First-principles data

With r²SCAN, we obtain for orthorhombic Be<sub>4</sub>S<sub>3</sub>O in Amm2 (remark: doubtful: the cell and its end members may not have kept one structure) an excess enthalpy over a mechanical mixture of P42/mnm BeO and P42/mnm BeS of 200.5 meV atom⁻¹.